SiO2 on Si0.75Ge0.25(001) strained to Si, Si dangling bond (backed by two Si and one Ge, a model of the Pb1 centre) near the interface, 1.0 Å into the Si0.75Ge0.25 from interface 1, total charge 0, reaction: Si• + NH3 → Si-NH2 + H | r2SCAN (remark: one path at one site in one model; the bonds that change differ from those named; the released atom ends up bonded, not free; not checked against measurements) | energy of the reaction-path starting point relative to the neutral dangling bond and NH3 at infinite separation: -0.02 eV | energy at the top of the minimum-energy path relative to the unreacted neutral dangling bond and isolated NH3: 1.66 eV